Crystal, Symmetry, Functional, Separation of the n-type and p-type Fermi-level pinning energies [eV]
zinc titanium nitride ZnTiN2, Pmc21, "derived from HSE06, and from the study of doping limits (r²SCAN+rVV10, against HSE06's band edges)", -0.05